compound	space group	system	functional	substitutional energy [eV]
MgZrRhAl	F-43m	Hg substituting for Al, 1 in 8	DFT (PBEsol)	1.04